First-principles data

Task: estimate the DFT (r2SCAN) result for B6Ba3F2O11 (P21) (remark: without LO-TO splitting).
Answer: highest Γ-point phonon frequency 1408 cm⁻¹